Computed values

compound; space group; case; theory; remark; defect formation energy [eV]
SrPbTi2O6; No. 25; neutral point defect V_Ti, relative to the pure elements, supercell of 30 atoms; DFT-PBE; -; 13.2
In2AsSb; No. 156; neutral point defect Sb_As, relative to the pure elements, supercell of 36 atoms; DFT-PBEsol; -; 0.2
β-germanium nitride; No. 176; neutral point defect V_Ge, 28-site supercell, μ_Ge at the Ge-rich limit; BLYP+D3; doubtful: it includes the strain energy of another functional's geometry; 7.5
TaNbS3Se; P3m1; neutral C interstitial, 24-atom cell, from the pure elements; PET-OMat-S (machine-learned potential); doubtful: it includes the strain energy of another functional's geometry; 3.1
AlGaP2; No. 115; neutral point defect P_Al (site 1 of 2), relative to the pure elements, supercell of 24 atoms; DFT-PBE; -; 3.0
TiAgZn3P4; No. 215; neutral point defect P_Ti, relative to the pure elements, supercell of 36 atoms; DFT-PBE; -; 1.0
GaAlAs2; Cm; neutral As-on-Ga antisite (site 3 of 3), 36-atom cell, from the pure elements; MACE-MPA-0 (machine-learned potential); -; 1.4
LaAlH6; No. 166; neutral point defect V_La, relative to the pure elements, supercell of 64 atoms; PET-OMat-S (machine-learned potential); -; 8.6
PdNiGeSi; No. 6; neutral point defect Ge_Pd (site 1 of 2), relative to the pure elements, supercell of 32 atoms; PET-OMat-S (machine-learned potential); -; 2.4
Ti2S3Se; No. 156; neutral point defect V_Ti (next to 6 S), relative to the pure elements, supercell of 24 atoms; PBE+D3(BJ); -; 5.6
cubic perovskite BaMoO3; Pm-3m; neutral Ba-on-Mo antisite, 35-atom cell, from the pure elements; DFT (LDA); doubtful: it includes the strain energy of another functional's geometry; 1.1
Na3K2F5; No. 166; neutral point defect V_F (site 2 of 3), relative to the pure elements, supercell of 30 atoms; DFT-PBEsol; -; 6.4
cubic rhenium trioxide; -; neutral point defect C_i, 32-site supercell, μ_Re at the Re-rich limit; PET-OMat-S (machine-learned potential); -; 3.1
β-Ti3Au; No. 223; neutral point defect Ti_Au, 32-site supercell, μ_Ti at the Ti-rich limit; r2SCAN+rVV10; doubtful: it includes the strain energy of another functional's geometry; 0.8
Sc3InN4; No. 139; neutral point defect V_N (next to 2 In and 4 Sc), relative to the pure elements, supercell of 32 atoms; DFT (LDA); doubtful: it includes the strain energy of another functional's geometry; 2.5
hafnium ditelluride; -; neutral point defect Te_Hf in a sheet, 36-site supercell, μ_Te at the Te-rich limit; DFT-PBEsol; -; 0.9
CuPt-ordered Ga2PAs; No. 160; neutral point defect P_Ga (next to 1 As and 3 P), relative to the pure elements, supercell of 28 atoms; WC; -; 2.5
SnMgO2; No. 11; neutral point defect V_O (next to 3 Mg and 1 Sn), relative to the pure elements, supercell of 32 atoms; DFT-r2SCAN; -; 5.6
InAlO3; No. 155; neutral point defect In_Al, relative to the pure elements, supercell of 40 atoms; SevenNet-0 (machine-learned potential); -; 3.7
Ge2Si3; No. 160; neutral point defect Li_i, 40-site supercell, μ_Si at the Si-rich limit; SevenNet-l3i5 (machine-learned potential); -; -0.1
Zn2Sn3O8; No. 186; neutral point defect V_Zn (4-fold site), relative to the pure elements, supercell of 26 atoms; MACE-MPA-0 (machine-learned potential); -; 5.1
silver bismuth sulfide; No. 166; neutral point defect Ag_i, relative to the pure elements, supercell of 28 atoms; DFT-PBEsol; -; 1.9
VTaC2; No. 166; neutral point defect v_V, relative to the pure elements, supercell of 28 atoms; DFT-PBE; -; 4.4
Sn4S5Se3; No. 160; neutral point defect Se_S (site 1 of 3), relative to the pure elements, supercell of 24 atoms; DFT-r2SCAN; -; 0.1
YNi2Si2; No. 139; neutral point defect V_Y, relative to the pure elements, supercell of 25 atoms; DFT-PBEsol; -; 5.1
Hf3ZrO8; No. 25; neutral point defect V_Hf (site 2 of 2), relative to the pure elements, supercell of 24 atoms; DFT-PBE; doubtful: it includes the strain energy of another functional's geometry; 16.5
Mg3Zn3Se5O; No. 146; neutral point defect V_Zn (site 2 of 3), relative to the pure elements, supercell of 24 atoms; PET-OMat-S+D3(BJ) (machine-learned potential); -; 3.1
W3MoGeSi7; No. 107; neutral point defect Ge_W (next to 2 Ge and 8 Si), relative to the pure elements, supercell of 24 atoms; PET-MAD-S 1.6 (machine-learned potential); -; 4.8
iridium monosilicide; No. 198; neutral point defect V_Si, 32-site supercell, μ_Ir at the Ir-rich limit; PW91; doubtful: it includes the strain energy of another functional's geometry; 0.9
SnGe5; No. 156; neutral point defect V_Ge (site 5 of 5), 24-site supercell, μ_Ge at the Ge-rich limit; DFT (LDA); doubtful: it includes the strain energy of another functional's geometry; 1.5
Al4Se3S; No. 8; neutral point defect Al_S, relative to the pure elements, supercell of 32 atoms; DFT (LDA); doubtful: it includes the strain energy of another functional's geometry; 4.5
AlCu; No. 123; neutral point defect V_Al, +1.5% biaxial (001) strain, 32-atom supercell, Cu-rich conditions; PET-OMAD-S (machine-learned potential); -; 0.4